First-principles data

KBi(CO3)2 (space group P21) by HSE06 with spin-orbit coupling -> HSE06 lowest direct band gap minus fundamental band gap, both including spin–orbit coupling 0.06 eV
SrTa3O8 (space group No. 65) by r2SCAN -> bulk elastic modulus 204 GPa
(010) MgSc2S3 surface (space group No. 71) by r²SCAN+rVV10 -> workfunction 2.51 eV
Cs2Sb (space group No. 166), temperature: 300 by Boltzmann equation in PET-MAD, on a structure that the potential relaxed and DFT didn't -> directionally averaged lattice contribution to the thermal conductivity at room temperature (MLFF + BTE) 0.43 W m⁻¹ K⁻¹, maximum directional lattice thermal conductivity κ_lat at room temperature (BTE with MLIP force constants) 0.45 W m⁻¹ K⁻¹, LTC in the most thermally resistive direction at room temperature from the phonon Boltzmann equation with MLIP force constants 0.42 W m⁻¹ K⁻¹, κL,max/κL,min at room temperature (MLIP, BTE) 1.06, average isotopically pure lattice thermal conductivity at room temperature (BTE, machine-learning potential) 0.43 W m⁻¹ K⁻¹, avg. phonon linewidth/frequency (300 K, BTE, ML potential) 5.30 %
TiV2 (space group P-3m1), (21-31) surface by r²SCAN+rVV10 -> surface energy 2.48 J/m²
Ca2YN2 (space group No. 164), spin-orbit: if heavy by r2SCAN -> r2SCAN resistivity of a square wire of width 8 nm at room temperature, including any spin-orbit correction 27.7 μΩ·cm
Pd2AuCd (space group P4/mmm) by r2SCAN -> ρ(300 K) for 8 nm × 8 nm wire from r2SCAN 17.5 μΩ·cm
Hf7Ge2N10 (space group P-3m1) by r2SCAN -> smallest principal value of ħω_p 0.46 eV, principal plasma energy ratio ħω_p,mid/ħω_p,max 1, solar absorption efficiency of a flat surface 20 %, daylight transmittance at a film thickness of 10 nm 80 %, Q_LSP (−ε′/ε″) at 800 nm 14.16, spectral reflectance at 800 nm 97 %
Ca6GaN5 (space group No. 193), temperature: 300 by Boltzmann equation in PET-MAD, on a structure that the potential relaxed and DFT didn't -> directionally averaged lattice contribution to the thermal conductivity at room temperature (MLFF + BTE) 3.37 W m⁻¹ K⁻¹, maximum directional lattice thermal conductivity κ_lat at room temperature (BTE with MLIP force constants) 3.47 W m⁻¹ K⁻¹, LTC in the most thermally resistive direction at room temperature from the phonon Boltzmann equation with MLIP force constants 3.32 W m⁻¹ K⁻¹, κL,max/κL,min at room temperature (MLIP, BTE) 1.05, average isotopically pure lattice thermal conductivity at room temperature (BTE, machine-learning potential) 3.43 W m⁻¹ K⁻¹, avg. phonon linewidth/frequency (300 K, BTE, ML potential) 3.31 %
Na2MnGeF6 (space group No. 146) by r²SCAN+U -> atomic volume 13.6 A^3/atom
MgPtBi (space group No. 216) by r²SCAN+rVV10 -> atomic volume 22.2 A^3/atom
Th2ZrS6 (space group No. 189) by HSE06 -> computed smallest direct band-gap energy Eg,dir 0.65 eV